First-principles data

[WC] Li2TeF6 in P-31c, trigonal (remark: doubtful: it includes the strain energy of another functional's geometry): energy relative to the P-31m order with 67% unlike pairs = 47.83 meV/atom
[DFT-PBEsol] AuRhSe2 in P6_3/mmc, hexagonal: bulk modulus = 96 GPa